Simulation summary

3C polytype of SiC (F-43m) with antimony substituting for 6.25% of the carbon at a dopant density of 3.0×10²¹ cm⁻³, neutral dopants in a periodic supercell, undoped r2SCAN lattice parameters, without SOC
functional: TASK on r2SCAN geometries
remark: not checked against measurements
number of free electrons per dopant: 1

3C polytype of SiC (F-43m) with arsenic substituting for 3.7% of the silicon at a dopant density of 1.8×10²¹ cm⁻³, neutral dopants in a periodic supercell, undoped r2SCAN lattice parameters, without SOC
functional: LAK on r2SCAN geometries
remark: not checked against measurements
number of free electrons per dopant: 1

ZnO (space group P63mc) with 2.08% H occupancy of the O sites (8.8×10²⁰ H atoms per cm³), ordered doping, neutral 3m-symmetry centers, lattice parameters constrained to undoped r2SCAN values, excluding spin-orbit coupling
functional: HSE06 on r2SCAN geometries
remark: not checked against measurements; another form is close in energy, and other methods may prefer it
number of free electrons per dopant: 1

ZnO (space group P63mc) with 1.39% Ge occupancy of the Zn sites (5.9×10²⁰ Ge atoms per cm³), neutral dopants in a periodic supercell, undoped r2SCAN lattice parameters, without SOC
functional: r2SCAN
remark: not checked against measurements
number of free electrons per dopant: 2

Se-doped GaAs (F-43m, 6.25% of As sites substituted, 1.4×10²¹ cm⁻³), neutral dopants in a periodic supercell, undoped r2SCAN lattice parameters, without SOC
functional: HSE06 on r2SCAN geometries
remark: not checked against measurements
number of free electrons per dopant: 1
calculated band gap of the undoped host: 1.300 eV

ZnO:Si (P63mc, [Si] = 2.6×10²¹ cm⁻³, 6.25% of Zn sites), neutral dopants in a periodic supercell, undoped r2SCAN lattice parameters, without SOC
functional: HSE06 on r2SCAN geometries
remark: not checked against measurements
number of free electrons per dopant: 2
calculated band gap of the undoped host: 2.514 eV

Ge:As (Fd-3m, 3.12 at.% substitutional, N_As = 1.4×10²¹ cm⁻³), periodic arrangement of neutral dopant atoms, undoped bulk r2SCAN cell dimensions, without spin-orbit coupling, E_CBM evaluated at L
functional: HSE06 on r2SCAN geometries
remark: not checked against measurements
number of free electrons per dopant: 1

GaN (P63mc) with S on 2.08% of the N sites (9.2×10²⁰ cm⁻³), periodic array of neutral dopants, at the undoped r2SCAN lattice, no spin-orbit coupling
functional: HSE06 on r2SCAN geometries
remark: not checked against measurements
number of free electrons per dopant: 1
calculated band gap of the undoped host: 3.197 eV

InGaZnO4 (R3m) with Si on 6.25% of the In sites (7.7×10²⁰ cm⁻³), crystal with Ga and Zn in separate layers, periodic array of neutral dopants, at the undoped r2SCAN lattice, no spin-orbit coupling
functional: r2SCAN
remark: not checked against measurements
number of free electrons per dopant: 1

3C polytype of SiC (F-43m) with phosphorus substituting for 3.12% of the silicon at a dopant density of 1.5×10²¹ cm⁻³, neutral dopants in a periodic supercell, undoped r2SCAN lattice parameters, without SOC
functional: LAK on r2SCAN geometries
remark: not checked against measurements
number of free electrons per dopant: 1

SiGe:Sb (F-43m, N_Sb = 8.7×10²⁰ cm⁻³, 3.7% of Ge sites), ordered alloy supercell, periodic charge-neutral doping, pristine r2SCAN lattice constants, SOC not included
functional: LAK on r2SCAN geometries
remark: not checked against measurements
number of free electrons per dopant: 1

ZnO:I (P63mc, [I] = 1.2×10²¹ cm⁻³, 2.78% of O sites), neutral dopants in a periodic supercell, undoped r2SCAN lattice parameters, without SOC
functional: LAK on r2SCAN geometries
remark: not checked against measurements
number of free electrons per dopant: 1

GaN:Si (P63mc, [Si] = 1.2×10²¹ cm⁻³, 2.78% of Ga sites), neutral dopants in a periodic supercell, undoped r2SCAN lattice parameters, without SOC
functional: r2SCAN
remark: not checked against measurements
number of free electrons per dopant: 1

InGaZnO4 (R3m) with Zr on 6.25% of the In sites (7.7×10²⁰ cm⁻³), crystal with Ga and Zn in separate layers, periodic array of neutral dopants, at the undoped r2SCAN lattice, no spin-orbit coupling
functional: LAK on r2SCAN geometries
remark: not checked against measurements
number of free electrons per dopant: 1

SnO₂:F (P42/mnm, 2.08% of the O sublattice, [F] = 1.1×10²¹ cm⁻³), neutral dopants in a periodic supercell, undoped r2SCAN lattice parameters, without SOC
functional: TASK on r2SCAN geometries
remark: not checked against measurements
number of free electrons per dopant: 1

ZnO:Nb (P63mc, [Nb] = 2.6×10²¹ cm⁻³, 6.25% of Zn sites), neutral dopants in a periodic supercell, undoped r2SCAN lattice parameters, without SOC
functional: r2SCAN
remark: not checked against measurements; one dopant per cell can't show mixed charge states
number of free electrons per dopant: 1